compound & space group & case & functional & Voigt–Reuss–Hill shear modulus [GPa] & aggregate Young's modulus Y (VRH) [GPa] & stiffness matrix element C11 [GPa] & stiffness matrix element C12 [GPa] & stiffness matrix element C13 [GPa] \\
\hline
KZnP & P-6m2 & on the lattice of RbZnP & BEEF-vdW & 19.66 & 47.69 & 92.69 & 24.31 & 0.94 \\